compound & method & remark & shortest bond from adsorbate Ru to surface Ru [Å] & shortest bond from adsorbate C to surface Ru [Å] & shortest bond from adsorbate Cl to surface Ru [Å] & longest Ru-C bond length within the adsorbate [Å] & longest C-O bond length within the adsorbate [Å] & Ru-Cl bond length within the adsorbate [Å] \\
\hline
RuCl2(CO)3* on Ru(0001) & rev-vdW-DF2 & some starts fell apart, so it may be short-lived & 2.62 & 2.11 & 2.45 & 1.99 & 1.19 & 2.79 \\